First-principles data

monoclinic Al3Au2La (C2/m) by r2SCAN => calculated SOC-corrected band gap 0.00 eV
BaSr3Sn4O12 (Pm) by HSE06 => calculated SOC-corrected band gap 3.29 eV
Ba4PoSeI2 (P2/m) by HSE06 => calculated SOC-corrected band gap 0.00 eV
monoclinic PdSn2Sr2 (C2/m) by r2SCAN => calculated SOC-corrected band gap 0.00 eV